{"formula": "ZrPd3Cd2", "sg": "P-3m1", "xc": "DFT-r2SCAN", "elastic shear modulus [GPa]": 19, "elastic modulus [GPa]": 55}
{"formula": "sodium tetrafluoroaurate", "sg": "I4/mcm", "xc": "DFT-PBE", "elastic shear modulus [GPa]": 13.1, "elastic modulus [GPa]": 34}